First-principles data

Crystal & Space group & Method & Result \\
\hline
Fe$_2$SbSe & P$\bar{6}$m2, no. 187 & MACE-MPA-0 (machine-learned potential) & shear modulus (Hill average) 38.77 GPa; Young's modulus (Hill average) 99.41 GPa; elastic constant C11 112.8 GPa; elastic constant C12 47.74 GPa; elastic constant C13 59.94 GPa; elastic constant C33 127.8 GPa \\
ordered ZnS$_{0.5}$Se$_{0.5}$ & P3m1, no. 156 & PET-MAD-S 1.6 (machine-learned potential) & volume 21.2 Å³/atom \\